First-principles data

formula	system	method	remark	result
the reaction Ru(PhEt)(chd)* + O* → Ru(cyclo[CH2CHCHCHCHCH])(PhEt)* + OH* on Ru(0001)	PhEt: ethylbenzene, chd: 1,3-cyclohexadiene	RPBE//rev-vdW-DF2	this method puts whole depositions too far uphill	reaction energy (each species adsorbed separately) -0.20 eV
the reaction CH3CH2C* → CH3CHC* + H* on Mo(321)	-	rev-vdW-DF2	not checked against measurements	reaction energy (each species adsorbed separately) -0.54 eV
Langmuir–Hinshelwood step IrF<sub>6</sub>* + Si(CH<sub>3</sub>)<sub>3</sub>* → IrF<sub>5</sub>* + SiF(CH<sub>3</sub>)<sub>3</sub>* on Ir(111)	-	rev-vdW-DF2	this method puts whole depositions too far uphill	reaction energy (each species adsorbed separately) -1.37 eV
dissociation of adsorbed SiCl<sub>3</sub> into adsorbed SiCl<sub>2</sub> and Cl on Rh(111)	-	RPBE//rev-vdW-DF2	not checked against measurements	reaction energy (each species adsorbed separately) -0.59 eV
the reaction TiCp2* → Ti(cyclo[CCHCHCHCH])(Cp)* + H* on Si-terminated C54-TiSi2(111)	-	optB88-vdW//rev-vdW-DF2	this method puts whole depositions too far uphill	reaction energy (each species adsorbed separately) -0.53 eV
clean Si(001)-2x1	reaction As (second layer) + Si (top layer) → As (top layer) + Si (second layer) (direct exchange between the top two layers; the two bonded atoms swap places directly, with no adatom or vacancy to help), 2.36 nm² slab cell	HSE06-D3(BJ)//r2SCAN+rVV10	not checked against measurements; a bare dimer is flat rather than buckled in some state; its electronic state is in doubt	reaction energy -0.95 eV
reaction AlH2(acac)* → AlH(acac)* + H* on Cu(111)	acac: acetylacetonate	RPBE//rev-vdW-DF2	this method puts whole depositions too far uphill	reaction energy (each species adsorbed separately) -0.26 eV
amorphous SiO<sub>2</sub> with 4.1 OH/nm²	reaction MeSH → SMe* + H* (by S-H scission, opening one of the surface's Si-O bonds; MeSH = methanethiol), lateral cell area: 1.45 nm²	HSE06-D3(BJ)//r2SCAN+rVV10	not checked against measurements; one patch of a glass that a learned potential made; the slab has a lower form	reaction energy (from the separated reactants to the adsorbed products) 0.05 eV